Formula & Symmetry & Case & Functional & Remark & Result \\
\hline
InSe & - & sheet & DFT-PBEsol & - & calculated band gap 1.6 eV \\
β-Mg2P2O7 & C2/m & (110) surface, 10.0 Å film & DFT-PBEsol & - & average distance from each atom to its closest neighbor 1.626 angstrom; film thickness (nucleus to nucleus) 9.094 angstrom; shortest interatomic contact 1.522 angstrom \\
Pt2 Sn3(0001) surface & P6₃/mmc, No. 194 & 6.5 Å thick & PW91 & doubtful & density of states N(E) averaged over approximately E_F ± 0.2 eV 0.435 states/eV per atom \\
Al4 As2 Ga3 In1 P6 & Pm, No. 6 & - & PET-OMat-S+D3(BJ) (machine-learned potential) & - & bulk elastic modulus 79 GPa \\
Al1 C1 Hf1 Nb1 & P3̄m1, No. 164 & neutral vacant Hf site (VHf), 32 atoms/cell & DFT-PBE & - & density of states N(E) averaged over approximately E_F ± 0.4 eV 0.494 states/eV per atom \\
Cd5 Si6 Ti1 Y3 & P31m, No. 157 & - & DFT-PBEsol & - & calculated band gap 0.0 eV \\
ordered Sn₀.₅Ge₀.₅O₂ & Cmmm, No. 65 & - & HSEsol & - & calculated band gap 2.7 eV \\
Ag1 Na1 Sc2 Se3 Te1 & Pmmm, No. 47 & - & PET-MAD-S 1.6 (machine-learned potential) & - & formation energy per atom -1.3 eV/atom \\
GeSi4 & C2/m & (100) surface, 16.9 Å film, hydrogen-capped & DFT (LDA) & doubtful: it includes the strain energy of another functional's geometry & excess energy per unit surface area vs. the bulk and free H₂ molecules 0.037 J m-2 \\
Sn4As3 & R-3m & neutral As vacancy (site 1 of 2), 28-atom cell & optB88-vdW & - & density of states N(E) averaged over approximately E_F ± 0.4 eV 0.341 states/eV per atom \\
InGaSSe & R3m & Pb substituting for In, 1 in 7 & MACE-MPA-0+D3(BJ) (machine-learned potential) & - & energy of substitution 1.0 eV \\
C2 Ca1 O6 Sr1 & Pmc2₁, No. 26 & - & DFT (r2SCAN) & - & conduction-band effective mass 1.02 m0 \\
Ag1 Au1 Bi2 Sr2 & P6̄m2, No. 187 & - & DFT-PBE & doubtful & G_H 11.13 GPa; aggregate Young's modulus Y (VRH) 30.37 GPa; C11 75.23 GPa; C12 64.92 GPa; C13 14.88 GPa; C33 40.95 GPa \\
BiI3-type FeCl₃ & - & ultrathin sheet, 2-layer & rVV10 & not the ground state & average distance from each atom to its closest neighbor 2.409 angstrom; distance between the outermost atomic planes 8.536 angstrom; mean interlayer distance 5.763 angstrom \\
HfZr7N8 & I4/mmm & - & DFT-PBE & - & density of states N(E) averaged over approximately E_F ± 0.4 eV 0.324 states/eV per atom \\
ordered Mg₀.₈Zn₀.₂O & C2/m, No. 12 & - & MACE-MPA-0 (machine-learned potential) & - & formation energy per atom -2.6 eV/atom \\